The (11-20) surface of BAlP2 [R3m] (3.5 Å film) was studied in PBEsol, where its average nearest-neighbor distance equals 1.982 Å, its slab thickness between the outermost nuclei equals 2.525 Å and its min. internuclear distance equals 1.858 Å.
Within PBE, the (010) facet of Al4P2AsSb [Cm] (4.1 Å film) is found to have an average nearest-neighbor distance of 2.370 Å, a slab thickness between the outermost nuclei of 3.221 Å and a min. internuclear distance of 2.306 Å.
Within PBEsol, the (110) facet of cesium strontium chloride (CsSrCl3) [Cmcm] (8.3 Å film) is found to have an average nearest-neighbor distance of 2.879 Å, a slab thickness between the outermost nuclei of 6.748 Å and a min. internuclear distance of 2.734 Å.
A two-dimensional structure of CdI2-type HfSe2 (4 layers) was studied in PBE+D3(BJ), where its average nearest-neighbor distance equals 2.671 Å, its distance between the outermost atomic planes equals 21.43 Å and its mean interlayer distance equals 6.085 Å.
Within PBE, the (11-20) surface of Ga2PSb [R-3m] (5.6 Å film) is found to have an average nearest-neighbor distance of 2.576 Å, a slab thickness between the outermost nuclei of 3.826 Å and a min. internuclear distance of 2.418 Å.
The (10-10) surface of PtPdSi [P-62m] (16.8 Å film) was studied in PBE, where its average nearest-neighbor distance equals 2.438 Å, its slab thickness between the outermost nuclei equals 15.29 Å and its min. internuclear distance equals 2.351 Å.
A sheet of InGaSe2 [P-3m1] (1 layer) was studied in r2SCAN+D3(BJ), where its average nearest-neighbor distance equals 2.556 Å, its distance between the outermost atomic planes equals 5.074 Å and its cell length a equals 3.876 Å.
The (11-20) facet of InGaPAs [P3m1] (6.1 Å film) was studied in PBEsol, where its average nearest-neighbor distance equals 2.408 Å, its slab thickness between the outermost nuclei equals 4.531 Å and its min. internuclear distance equals 2.302 Å.
The (11-20) facet of Ga4P2AsSb [R3m] (8.1 Å film) was studied in r²SCAN, where its average nearest-neighbor distance equals 2.388 Å, its slab thickness between the outermost nuclei equals 7.254 Å and its min. internuclear distance equals 2.322 Å.
The (10-10) surface of Pd2Si [P-62m] (11.2 Å film) was studied in PBEsol, where its average nearest-neighbor distance equals 2.411 Å, its slab thickness between the outermost nuclei equals 9.627 Å and its min. internuclear distance equals 2.352 Å.
The (110) facet of B1 TiC (9.2 Å film) was studied in PBE, where its average nearest-neighbor distance equals 2.085 Å, its slab thickness between the outermost nuclei equals 7.598 Å and its min. internuclear distance equals 2.026 Å.
The (10-10) facet of manganese zinc selenide (MnZnSe2) [P-3m1] (13.0 Å film) was studied in PBEsol, where its average nearest-neighbor distance equals 2.609 Å, its slab thickness between the outermost nuclei equals 12.02 Å and its min. internuclear distance equals 2.577 Å.
The (001) facet of low cristobalite (SiO2) (7.1 Å film) was studied in PBE, where its average nearest-neighbor distance equals 1.588 Å, its slab thickness between the outermost nuclei equals 6.277 Å and its min. internuclear distance equals 1.523 Å.
The (100) surface of Ba3Al2Si2 [Immm] (10.6 Å film) was studied in PBEsol, where its average nearest-neighbor distance equals 2.898 Å, its slab thickness between the outermost nuclei equals 9.242 Å and its min. internuclear distance equals 2.403 Å.
Within PBE, the (11-20) facet of lithium tantalum niobium oxide (Li2TaNbO6) [R-3] (5.2 Å film) (remark: doubtful: the cells may differ in a second way, such as a distortion that only some of them made, so their differences needn't come from the stated change) is found to have an average nearest-neighbor distance of 1.883 Å and a min. internuclear distance of 1.782 Å.
Within LDA, the (010) facet of zirconium titanium silicide (ZrTiSi4) [Amm2] (3.6 Å film) is found to have an average nearest-neighbor distance of 2.422 Å, a slab thickness between the outermost nuclei of 2.836 Å and a min. internuclear distance of 2.347 Å.